Q: What does r²SCAN on HSE06 geometries give for Y on Al's site next to Zr on Al's site in wurtzite AlN (P63mc) (charge 0, spin 1/2, about Cs symmetry, nucleus: Al with 4 N at 1.84 to 1.90 Å, 5.59 Å from the atom with the most spin, mean of 2 alike)?
A: The ²⁷Al quadrupolar coupling constant is 3.30 MHz and the integrated spin magnetization in the atom's Voronoi volume is 0.001 electrons.